Calculated properties

TaVO5 [I4mm] was studied in PBE (remark: doubtful: it includes the strain energy of another functional's geometry), where its formation energy equals -2.4 eV/atom.
As measured, Cr2N (P-31m) has a formation enthalpy of -125.5 kJ/mol (hexagonal, 298 K). hexagonal Cr2N was studied in PBE, where its formation energy equals -0.5 eV/atom.
Within Stillinger-Weber (force field), ordered HgS0.5Se0.5 [P3m1] ((0001) plane strained biaxially by -3.6%, remaining dimensions unchanged) is found to have a lowest optical phonon at the zone centre (negative if imaginary) of 49.50 cm⁻¹.
Within HSE06@PBE, ZnGa2S4 [P-42m] is found to have a calculated smallest direct gap of 3.208 eV.
Within AM05, P4As [I4/mmm] is found to have a density of states within about 0.2 eV of the Fermi level of 0.356 states/eV per atom.
Within SCAN, BiNaLi2 [Fm-3m] is found to have a volume of 21 Å³/atom.
CoPd2Ni [P4/mmm] was studied in LDA, where its net magnetic moment equals 0.8 μB/atom.
NiCo2Fe2 [R3m] was studied in MEAM (force field), where its volume equals 11 Å³/atom.